DFT results

Within r2SCAN with HSE06 band edges, Al_Hf in hafnium titanate (space group #13) (remark: further charges may be stable) is found to have a (1−/0) level relative to the valence band maximum of 0.88 eV and a (1−/0) level's depth below the conduction band minimum of 3.95 eV.
Cl_O in wolframite indium tantalate (space group #13) (4g site at (0.24, 0.12, 0.6)) was studied in HSE06 (remark: further charges may be stable), where its (1−/1+) level relative to the valence band maximum equals 4.74 eV and its (1−/1+) level's depth below the conduction band minimum equals 0.56 eV.
Within HSE06, a S_P-v_P pair in 3C-gallium(III) phosphide (remark: the host may rearrange around S_P–v_P(0); S_P–v_P can rearrange into a lower defect) is found to have a (0/2+) level relative to the valence band maximum of 0.79 eV and a (0/2+) level's depth below the conduction band minimum of 1.45 eV.
In_Cd in AgCdInS3 (space group #8) was studied in r2SCAN+rVV10 with HSE06 band edges, where its (0/1+) level relative to the valence band maximum equals 1.23 eV and its (0/1+) level's depth below the conduction band minimum equals 0.02 eV.
As_Ge in Ge4SSe3 (space group #2) (crystallographic site 2i, (x, y, z) = (0.24, 0.87, 0.38)) was studied in HSE06, where its (1−/1+) level relative to the valence band maximum equals 0.92 eV and its (1−/1+) level's depth below the conduction band minimum equals 0.54 eV.
Within DD-RSH-CAM, H_i in CuPt-ordered GaInP2 (space group #160) is found to have a (1−/1+) level relative to the valence band maximum of 1.20 eV and a (1−/1+) level's depth below the conduction band minimum of 0.36 eV.
Within r2SCAN with HSE06 band edges, v_Dy in Dy2S4Zn (space group #62) (4c lattice site at (0.23, 0.25, 0.49) in reduced coordinates) (remark: 4f levels left out) is found to have a (2−/1+) level relative to the valence band maximum of 1.15 eV, a (2−/1+) level's depth below the conduction band minimum of 2.18 eV, a (3−/2−) level relative to the valence band maximum of 1.38 eV and a (3−/2−) level's depth below the conduction band minimum of 1.94 eV.
Within r2SCAN with HSE06 band edges, v_Ca in anhydrite (calcium sulphate) (space group #63) (remark: further charges may be stable) is found to have a (2−/1−) level relative to the valence band maximum of 2.62 eV and a (2−/1−) level's depth below the conduction band minimum of 5.48 eV.
Cd on Ag's site in Ag7PS6 (space group P213) (site 12b at 0.02 0.35 0.32) was studied in HSE06 (remark: further charges may be stable), where its (1−/1+) level relative to the valence band maximum equals 1.95 eV and its (1−/1+) level's depth below the conduction band minimum equals 0.01 eV.
Within HSE06, Zr_Er in Ag2ErSe4Tb (space group #35) (remark: further charges may be stable; 4f levels left out) is found to have a (0/1+) level relative to the valence band maximum of 1.18 eV and a (0/1+) level's depth below the conduction band minimum of 0.64 eV.
Ni_In in Al7InN8 (space group #8) was studied in r2SCAN with HSE06 band edges, where its (1+/2+) level relative to the valence band maximum equals 0.12 eV, its (1+/2+) level's depth below the conduction band minimum equals 4.41 eV, its (0/1+) level relative to the valence band maximum equals 0.70 eV, its (0/1+) level's depth below the conduction band minimum equals 3.83 eV, its (1−/0) level relative to the valence band maximum equals 2.73 eV and its (1−/0) level's depth below the conduction band minimum equals 1.80 eV.
F on O's site next to a vacancy of Hf in HfO2 (space group Pca21) was studied in HSE06 (remark: F_O–v_Hf can rearrange into a lower defect), where its (3−/1−) level relative to the valence band maximum equals 1.73 eV and its (3−/1−) level's depth below the conduction band minimum equals 4.36 eV.